With RPBE//rev-vdW-DF2, we obtain for the reaction Ru(acac)2(CO)2(g) + 6 (CH3)2NNH2(g) → Ru(s) + 6 CH3NCH2(g) + 6 HCN(g) + 6 CO(g) + 13 H2(g) (acac: acetylacetonate) (remark: this method missed its lab check, putting depositions too far uphill) a reaction energy (electronic) of 15.49 eV, a reaction free energy at 200 °C with each gas at 1 bar of -5.10 eV, a reaction free energy at 300 °C with each gas at 1 bar of -8.56 eV and a reaction free energy at 400 °C with each gas at 1 bar of -12.04 eV.
Calculations on the reaction MoO2F2(g) + 1/2 chd(g) → Mo(s) + 1/3 C6H6(g) + CO2(g) + 2 HF(g) (chd: 1,3-cyclohexadiene) with r²SCAN+rVV10//rev-vdW-DF2 (remark: this method missed its lab check, putting depositions too far uphill) yield a reaction energy (electronic) of 1.28 eV, a reaction free energy at 200 °C with each gas at 1 bar of 0.16 eV, a reaction free energy at 300 °C with each gas at 1 bar of -0.07 eV and a reaction free energy at 400 °C with each gas at 1 bar of -0.29 eV.